Simulation summary

cubic Cu2Mg (Fd-3m) by rVV10 → second-order elastic constant C33 126 GPa, second-order elastic constant C44 43.1 GPa, second-order elastic constant C66 43.1 GPa [measured: C44 = 42.3 GPa]
Na (Im-3m) by rev-vdW-DF2 → second-order elastic constant C33 8.7 GPa